First-principles data

## rhombohedral IGZO (ZnInGaO4) [R3m, rhombohedral], O-site F, ordered structural model, O site with 1 Ga and 3 Zn nearest neighbors, q = +1
PBEsol (partly with r²SCAN force constants) + T-matrix results
remark: not checked against measurements; the defect's scattering is probably a little low; a weak resonance can come from the cell's size; the real, disordered material conducts heat much less well
phonon frequency at the scattering resonance: 2.0 THz

## zinc-blende Ge0.5Si0.5, Ge-site Fe, ordered model, q = -1, S = 1/2
HSE06 (partly with r²SCAN force constants) + T-matrix results
remark: not checked against measurements; leaves out scattering by the defect's spin or reorientation; rough, as its electronic state depends on the k-points; the real, disordered material conducts heat much less well
phonon frequency at the scattering resonance: 1.4 THz

## cubic magnesium monoxide (MgO) [Fm-3m, cubic], Mg-site Y, charge state +1
PBEsol (partly with r²SCAN force constants) + T-matrix results
remark: not checked against measurements; the defect's scattering is probably a little low; a weak resonance can come from the cell's size
phonon frequency at the scattering resonance: 5.0 THz

## 4H-carborundum, C-site Ni, polytype 4H, cubic (k) C lattice site, charge state 0
PBEsol (partly with r²SCAN force constants) + T-matrix results
remark: not checked against measurements; from a small supercell, whose images affect the defect strongly
phonon frequency at the scattering resonance: 3.5 THz

## bromellite (beryllium monoxide), Be-site Mg, charge state -2
r²SCAN + T-matrix results
remark: not checked against measurements; the defect's scattering is probably a little low; a weak resonance can come from the cell's size
phonon frequency at the scattering resonance: 3.4 THz

## corundum (aluminum(III) oxide), Al-site Y, charge-neutral
PBEsol (partly with r²SCAN force constants) + T-matrix results
remark: not checked against measurements
phonon frequency at the scattering resonance: 3.6 THz

## diamond cubic elemental silicon [Fd-3m, cubic], Zn interstitial, charge-neutral
PBEsol (partly with r²SCAN force constants) + T-matrix results
remark: not checked against measurements; from a small supercell, whose images affect the defect strongly
phonon frequency at the scattering resonance: 2.5 THz

## zinc-blende AlAs [F-43m], Fe on Al's site, charge -1, 4 unpaired electrons
HSE06 (partly with r²SCAN force constants) + T-matrix results
remark: not checked against measurements; the defect's scattering is probably a little low; a weak resonance can come from the cell's size; leaves out scattering by the defect's spin or reorientation
phonon frequency at the scattering resonance: 2.2 THz

## cubic BAs [F-43m], Mo on B's site, charge +1, 2 unpaired electrons
r²SCAN + T-matrix results
remark: not checked against measurements; leaves out scattering by the defect's spin or reorientation
phonon frequency at the scattering resonance: 2.6 THz

## zinc-blende BP [F-43m], Y on B's site, neutral, Y relaxed off the site
r²SCAN + T-matrix results
remark: not checked against measurements
phonon frequency at the scattering resonance: 2.6 THz

## beta-gallium sesquioxide [C2/m, monoclinic], Ga-site Sb, octahedral Ga site, neutral charge state
PBEsol (partly with r²SCAN force constants) + T-matrix results
remark: not checked against measurements
phonon frequency at the scattering resonance: 1.6 THz

## wurtzite aluminium nitride [P63mc, hexagonal], Al-site Pt, charge state -3, Pt relaxed off-center
HSE06 (partly with r²SCAN force constants) + T-matrix results
remark: not checked against measurements; the defect's scattering is probably a little low; a weak resonance can come from the cell's size
phonon frequency at the scattering resonance: 1.9 THz

## zinc-blende GaAs [F-43m], interstitial W, neutral
PBEsol (partly with r²SCAN force constants) + T-matrix results
remark: not checked against measurements; from a small supercell, whose images affect the defect strongly; the force constants are rough
phonon frequency at the scattering resonance: 1.5 THz

## cubic aluminum monophosphide, P-site Sb, charge-neutral
PBEsol (partly with r²SCAN force constants) + T-matrix results
remark: not checked against measurements
phonon frequency at the scattering resonance: 2.2 THz

## beta-trisilicon tetranitride [P63/m, hexagonal], N-site As, N(6h) site, q = 0, As relaxed off-center
HSE06 (partly with r²SCAN force constants) + T-matrix results
remark: not checked against measurements; this method makes the pure crystal's conductivity far too high
phonon frequency at the scattering resonance: 3.3 THz

## zinc-blende boron nitride, B-site Sn, charge state +1
PBEsol (partly with r²SCAN force constants) + T-matrix results
remark: not checked against measurements; the defect's scattering is probably a little low; a weak resonance can come from the cell's size; from a small supercell, whose images affect the defect strongly
phonon frequency at the scattering resonance: 5.3 THz

## zinc-blende GaP [F-43m], interstitial O, neutral
PBEsol (partly with r²SCAN force constants) + T-matrix results
remark: not checked against measurements; rough, as an atom is too loosely held to be harmonic
phonon frequency at the scattering resonance: 0.63 THz

## hexagonal gallium mononitride, Ga-site Mg, charge state -1
r²SCAN + T-matrix results
remark: not checked against measurements; the defect's scattering is probably a little low; a weak resonance can come from the cell's size
phonon frequency at the scattering resonance: 7.6 THz

## diamond-cubic germanium, O on a lattice site, relaxed off-site O, interstitial–vacancy-like configuration, defect charge -2
PBEsol (partly with r²SCAN force constants) + T-matrix results
remark: not checked against measurements; rough, as its electronic state depends on the k-points; the host's gap nearly or wholly closes in this functional; rough, as it relaxed to another structure than r2SCAN's; that move may be an artifact of one k-point; rough, as its distortion may be an artifact of one k-point
phonon frequency at the scattering resonance: 1.1 THz

## C [Fd-3m], F on C's site, charge +1
HSE06 (partly with r²SCAN force constants) + T-matrix results
remark: not checked against measurements; from a small supercell, whose images affect the defect strongly
phonon frequency at the scattering resonance: 8.5 THz

## wurtzite indium mononitride, N-site O, charge state +1
PBEsol (partly with r²SCAN force constants) + T-matrix results
remark: not checked against measurements; the defect's scattering is probably a little low; a weak resonance can come from the cell's size; the host's gap nearly or wholly closes in this functional
phonon frequency at the scattering resonance: 5.4 THz

## zinc-blende InAs [F-43m], Sn on As's site, charge -1
r²SCAN + T-matrix results
remark: not checked against measurements; the defect's scattering is probably a little low; a weak resonance can come from the cell's size; the host's gap nearly or wholly closes in this functional
phonon frequency at the scattering resonance: 1.3 THz